Calculated properties

oxygen interstitial (O_i) in the vicinity of the bixbyite In2O3(001)–amorphous Al2O3 interface, 7.5 Å into the bixbyite In2O3 from interface 1, bonded to 1 In + 2 O at charge +2, bonded to 4 In at charge -2 | TASK (remark: one site in one model; the same calculation in HSE06 missed its lab check) | +1/0 transition level above the VBM of bixbyite In2O3: 0.43 eV